Task: estimate the r2SCAN+rVV10 result for LaY4As5 (space group C2/m).
Answer: cell volume per atom 25.4 A^3/atom